Formula, System, Method, Remark, Result
amorphous SiO₂ surface with an OH density of 4.1 nm⁻², "WF6 adsorbed on a full inhibitor layer of (dimethylamino)trimethylsilane (bound by SiMe3(NMe2) + H* → SiC3H9* + C2H7N; 2.8 per nm²), in-plane cell area 1.45 nm², pressure of the gas 10 Pa", transition-state theory on HSE06-D3(BJ)//r2SCAN+rVV10, not checked against measurements; one patch of a glass that a learned potential made; the slab has a lower form; with estimated vibrations, "log10 of the fractional coverage of physisorbed or chemisorbed intact molecules in equilibrium with the gas at 400 °C, not counting reactions -9.6"
bare W(110), "tricarbonyl(cycloheptatriene)molybdenum adsorbed on a full inhibitor layer of (dimethylamino)trimethylsilane (bound by SiMe3(NMe2) → SiC5H14N* + ½ H2; 2.0 per nm²), less one molecule per cell,, 1.48 nm² cell, gas at 10 Pa", transition-state theory on optB88-vdW//r2SCAN+rVV10, not checked against measurements; the adsorbed molecule has taken so much charge that it has all but reacted; with estimated vibrations, "log10 of the fractional coverage of physisorbed or chemisorbed intact molecules in equilibrium with the gas at 250 °C, not counting reactions 0.0"
a-Si₃N₄ with 4.3 NH₂/nm² and 4.3 NH/nm², "bis(cyclopentadienyl)cobalt adsorbed, in-plane cell area 1.16 nm², pressure of the gas 10 Pa", transition-state theory on rev-vdW-DF2//r2SCAN+rVV10, not checked against measurements; one patch of a glass that a learned potential made; the slab has a lower form, "log10 of the fractional coverage of physisorbed or chemisorbed intact molecules in equilibrium with the gas at 250 °C, not counting reactions -7.6"
pristine Ru(0001), "tetrakis(dimethylamido)hafnium adsorbed on a full inhibitor layer of hexafluoroacetylacetone (enol) (bound by Hhfac → C5HO2F6* + ½ H2; 2.5 per nm²), in-plane cell area 1.57 nm², pressure of the gas 10 Pa", transition-state theory on optB88-vdW//r2SCAN+rVV10, not checked against measurements; with estimated vibrations, "log10 of the fractional coverage of physisorbed or chemisorbed intact molecules in equilibrium with the gas at 250 °C, not counting reactions -5.6"